First-principles data

ZrSiC2 [R3m]
functional: WC
calculated band gap: 0.95 eV